First-principles data

r²SCAN+rVV10, from the Fermi surface gives Ir6Sn5B2 [P-62m, No. 189] a direction-averaged plasma frequency of 3.19 eV.
r²SCAN+rVV10, from the Fermi surface gives NdPtSb [P63mc, No. 186] a direction-averaged plasma frequency of 2.03 eV.
r²SCAN, from the Fermi surface predicts that HfTi2Sb [I-4, No. 82] has a direction-averaged plasma frequency of 1.34 eV.
PBE, from the Fermi surface gives MgIrGa2 [P42/mnm, No. 136] a direction-averaged plasma frequency of 2.15 eV.
r²SCAN, from the Fermi surface predicts that ScNi2Al5 [I4/mmm, No. 139] has a direction-averaged plasma frequency of 5.25 eV.
r²SCAN, from the Fermi surface predicts that LiNb2Pd2 [I4/mmm, No. 139] has a direction-averaged plasma frequency of 5.13 eV.
r²SCAN+rVV10, from the Fermi surface predicts that ordered Li3Ge0.5Si0.5 [P21/m, No. 11] has a direction-averaged plasma frequency of 2.85 eV.
r²SCAN+rVV10, from the Fermi surface gives La2Rh2I [P63/mmc] a direction-averaged plasma frequency of 2.08 eV.
r²SCAN, from the Fermi surface gives LaThPd2P2 [P-3m1, No. 164] a direction-averaged plasma frequency of 2.40 eV.
r²SCAN, from the Fermi surface predicts that Pd5Hg2Pb [P4/mmm, No. 123] has a direction-averaged plasma frequency of 2.33 eV.
r²SCAN+rVV10, from the Fermi surface gives Pd3Bi2S2 [C2/m] a direction-averaged plasma frequency of 3.58 eV.
r²SCAN+rVV10, from the Fermi surface gives HfTaTl5Te [P4/nmm, No. 129] a direction-averaged plasma frequency of 4.46 eV.
PBEsol, from the Fermi surface predicts that Ta2MoBC2 [Cmcm, No. 63] has a direction-averaged plasma frequency of 4.91 eV.
r²SCAN+rVV10, from the Fermi surface gives YTe5 [P4/nmm, No. 129] a direction-averaged plasma frequency of 6.98 eV.
r²SCAN+rVV10, from the Fermi surface predicts that Zr3O [P6322, No. 182] has a direction-averaged plasma frequency of 2.42 eV.
r²SCAN, from the Fermi surface predicts that Zr2Cu [I4/mmm, No. 139] has a direction-averaged plasma frequency of 3.82 eV.